WC gives MgYGe in I4/mmm (remark: doubtful: it includes the strain energy of another functional's geometry) an enthalpy of formation of -0.72 eV atom⁻¹.

PBEsol predicts that the rhombohedral SnZnIrSr(11-20) surface in R3m, rhombohedral (8.8 Å film) has a WF of 3.81 eV.

HSE06 predicts that the tetragonal BiCa$_2$F(0 0 1) surface in P4/nmm, tetragonal (8.8 Å film) has a surface energy γ of 0.45 J m⁻².

vdW-DF3-opt1 predicts that the trigonal TiHf$_2$SiC$_4$(11-20) surface in P3m1, trigonal (5.1 Å film) has an ionisation energy of 3.40 eV.

PBEsol gives tetragonal AuTa$_2$ in P4/nmm, tetragonal a N(E) within ~0.4 eV of E$_F$ of 0.702 states/eV per atom.

PET-OMat-S (machine-learned potential) gives monoclinic NiCu$_3$Co in Cm, monoclinic a bulk modulus K of 165 GPa.

r2SCAN predicts that orthorhombic Au$_5$Pd$_6$Fe in Cmmm, orthorhombic (remark: without LO-TO splitting) has a top zone-centre optical mode of 191 1/cm.

PBEsol gives a Pb substitutional on Zr (PbZr) in m-zirconia (1 in 8) a lattice parameter a of 5.153 Å, a unit cell dimension b of 5.235 Å, a cell length c of 5.332 Å, an average nearest-neighbor distance at the 7-coordinate dopant site of 2.220 Å and a relative change in volume per atom of 1.761 %.

SevenNet-l3i5+D3(BJ) (machine-learned potential) predicts that a neutral Cu interstitial (Cu$_\text{i}$) in tetragonal ZnCu$_2$I$_4$ in P-42m, tetragonal (28-atom cell, from the pure elements) has an energy of formation of 0.95 eV.

TASK gives a sheet of Hf2S3Se an ionisation energy of 6.53 eV.

r2SCAN predicts that the (100) surface of V4Al3 in I4/mmm (6.2 Å film) has a surface energy γ of 2.45 J m⁻².

HSE06 gives the orthorhombic BiSr$_2$RbO$_5$(1 0 0) surface in Immm, orthorhombic (8.5 Å film) an ionisation energy of 5.12 eV.

BEEF-vdW gives the tetragonal Mg$_4$CaBa$_5$(1 0 1) surface in P4/mmm, tetragonal (12.6 Å film) (remark: doubtful: it includes the strain energy of another functional's geometry) a surface energy γ of 0.51 J m⁻².

r2SCAN predicts that a neutral Li-site vacancy (VLi) in orthorhombic AlFeLi$_2$O$_4$ in Pmn2$_1$, orthorhombic (32-atom cell, from the pure elements) (remark: doubtful: it includes the strain energy of another functional's geometry) has an energy of formation of 5.05 eV.

PBEsol predicts that cubic InBa$_3$O in Pm-3m, cubic has an enthalpy of formation of -1.28 eV atom⁻¹.

HSE06 predicts that tetragonal Li$_4$Rb$_3$KTe$_4$ in I4mm, tetragonal has a volume of 31.9 A^3/atom.

PBEsol predicts that monoclinic yttrium niobate in P2/c, monoclinic has a hole effective mass m$_h$* harmonically averaged over directions of 1.716 m₀, a G$_{VRH}$ of 69.94 GPa, a Hill-averaged Young's modulus of 183.4 GPa, a Poisson's ratio (Hill) of 0.311 and a longitudinal sound velocity v$_l$ (polycrystalline) of 6.708 km s⁻¹.

r2SCAN gives a Zn substitutional on Pd (ZnPd) in tetragonal CuPd$_2$Mg in P4/mmm, tetragonal (1 in 16) a N(E) within ~0.4 eV of E$_F$ of 0.277 states/eV per atom.

HSE06 predicts that a Pt substitutional on Ag (PtAg) (13-fold site) in tetragonal CuAg$_2$ in P4/nmm, tetragonal (1 in 16) has a N(E) within ~0.4 eV of E$_F$ of 0.237 states/eV per atom.

PBEsol predicts that an As substitutional on Te (AsTe) (site 2 of 2) in monoclinic SnPb$_4$Se$_2$Te$_3$ in C2/m, monoclinic (1 in 9) has a substitution energy E$_{sub}$ of 1.06 eV.

LDA predicts that a S substitutional on Te (STe) in a sheet of ScTeI (1 in 12) (remark: doubtful) has an electron affinity χ of 4.69 eV.

r2SCAN gives the cubic GaCoRhHf(1 1 0) surface in F-43m, cubic (8.6 Å film) a N(E) within ~0.2 eV of E$_F$ of 0.518 states/eV per atom, a spin polarisation in the vicinity of the Fermi level of 4.27 % and a maximum site-projected spin moment of 1.179 μ_B.

r2SCAN+SOC gives a neutral Zr-on-Mo antisite (14-fold site) in ZrTa5Mo6 in C2/m (24-atom cell) a N(E) within ~0.4 eV of E$_F$ of 0.889 states/eV per atom.

HSE06 gives the trigonal GaIn$_3$As$_4$(11-20) surface in P3m1, trigonal (6.3 Å film) an electron affinity χ of 4.04 eV.